Formula  Symmetry  Case  Functional  Result  measured
NiCoO2  P21/m  double counting: following, bands: r2scan, kelvin: 600  r²SCAN+DMFT at 600 K  resistivity's change with a tenth of the assumed scattering rate 58 %  -
UVB2O6  R-3  temperature: 300, grain: 50, mass of: U, mass: 175.0  Boltzmann equation in PET-OMat, on a structure that the potential relaxed and DFT didn't, with U's mass set to 175  share of the lattice thermal conductivity that is tunnelling between modes at 300 K by the Boltzmann equation in a learned potential, with one element's mass changed 3.13 %; share of the heat-carrying phonons' scattering that is by four-phonon collisions at 300 K by the Boltzmann equation in a learned potential, with one element's mass changed 6.8 %; free path beyond which half of the heat is carried at 300 K by the Boltzmann equation in a learned potential, with one element's mass changed 56.2 nm; lattice thermal conductivity along a at 300 K by the Boltzmann equation in a learned potential, with one element's mass changed 9.01 W/(m K); lattice thermal conductivity along b at 300 K by the Boltzmann equation in a learned potential, with one element's mass changed 9.01 W/(m K); lattice thermal conductivity along c at 300 K by the Boltzmann equation in a learned potential, with one element's mass changed 8.81 W/(m K)  -
SrRh2Bi2  P21/m  -  r²SCAN, with independent particles  film's extinction coefficient k at 365 nm 1.63; film's refractive index n at 365 nm 2.29  -
(100) LaGa6 surface  P4/mmm  -  DFT (r2SCAN)  work function 3.87 eV  -
WRe2C  P63/mmc  -  DFT (r2SCAN)  formation energy 0.23 eV/atom  -
full-Heusler Sr2AuBi  -  -  hybrid DFT (HSE06)  calculated band gap 0.65 eV  -
Y2FeCo3Si4  C222  -  DFT (r2SCAN)  phonon-limited resistivity at 300 K along the best direction 8.20 μΩ cm; ratio of the highest to the lowest resistivity by direction 2.55; phonon-limited resistivity at 77 K by Ziman's formula in r2SCAN 1.37 μΩ cm; rise of the phonon-limited resistivity with temperature at 300 K in r2SCAN 0.402 % per K; Drude lifetime of the electrons at 300 K in r2SCAN 23.8 fs; plasma energy in r2SCAN 3.90 eV  -
(11-24) NiAs-type BaO surface  P63/mmc  -  DFT (r2SCAN)  ionization potential 3.14 eV  BaO (Fm-3m): ionisation energy 5 eV (photoemission threshold)